We ran PBEsol on In3Al2GaSb6 (space group P31m) ((0001) plane strained biaxially by +1.5%, remaining dimensions unchanged) and found that its frequency of the lowest Γ-point optical mode (negative values denote imaginary frequencies) is 35.06 cm^-1.
When ScBiSe3 (space group P21/m) is calculated with PET-OMAD-S (machine-learned potential), the frequency of the lowest Γ-point optical mode (negative values denote imaginary frequencies) is 36.76 cm^-1.
When ordered Mg0.4Cd0.6S (space group Imm2) (+2% (100) biaxial strain) is calculated with PBEsol, the frequency of the lowest Γ-point optical mode (negative values denote imaginary frequencies) is 43.30 cm^-1, the ⟨ε∞⟩ is 5.311 and the direction-averaged n(0) is 2.305.
When CdCu4O5 (space group I-4m2) is calculated with PBEsol, the frequency of the lowest Γ-point optical mode (negative values denote imaginary frequencies) is 44.79 cm^-1.
We ran PET-OMAD-S (machine-learned potential) on NbP (space group Pnma) (on the lattice of WP) and found that its frequency of the lowest Γ-point optical mode (negative values denote imaginary frequencies) is 166.9 cm^-1.
When LaNiO4 (space group P-1) (+1% uniaxial strain along [001]) is calculated with PBEsol, the frequency of the lowest Γ-point optical mode (negative values denote imaginary frequencies) is 100.4 cm^-1.
We ran HSE06 on MgSc2Ga (space group P4/mmm) and found that its frequency of the lowest Γ-point optical mode (negative values denote imaginary frequencies) is 134.5 cm^-1.
We ran r2SCAN on ScZn5 (space group F-43m) and found that its frequency of the lowest Γ-point optical mode (negative values denote imaginary frequencies) is 74.82 cm^-1.
When CsRbMg3SiAs4 (space group P2) (+4.5% shear deformation between [010] and [100]) is calculated with r2SCAN, the frequency of the lowest Γ-point optical mode (negative values denote imaginary frequencies) is 41.96 cm^-1, the ⟨ε∞⟩ is 6.284 and the direction-averaged n(0) is 2.507.
We ran PBEsol on V2SiO5 (space group I4_1/amd) and found that its frequency of the lowest Γ-point optical mode (negative values denote imaginary frequencies) is 120.2 cm^-1.
We ran PBEsol on MgCd2Hg2Te5 (space group Imm2) and found that its frequency of the lowest Γ-point optical mode (negative values denote imaginary frequencies) is 21.33 cm^-1.
We ran PBEsol on TaRu2Si (space group P4/mmm) and found that its frequency of the lowest Γ-point optical mode (negative values denote imaginary frequencies) is 131.2 cm^-1.
We ran r2SCAN on HgZnTe2 (space group P-4m2) and found that its frequency of the lowest Γ-point optical mode (negative values denote imaginary frequencies) is 16.01 cm^-1.
We ran SevenNet-l3i5 (machine-learned potential) on ZrAuAg4 (space group P6/mmm) (fixed ZrAuZn4 cell) and found that its frequency of the lowest Γ-point optical mode (negative values denote imaginary frequencies) is -82.43 cm^-1.
We ran HISS on RhPd (space group I4_1/amd) and found that its frequency of the lowest Γ-point optical mode (negative values denote imaginary frequencies) is 113.2 cm^-1.
We ran HSE06 on ScPt2Si2 (space group I4/mmm) (fixed ScNi2Si2 cell) and found that its frequency of the lowest Γ-point optical mode (negative values denote imaginary frequencies) is 73.34 cm^-1.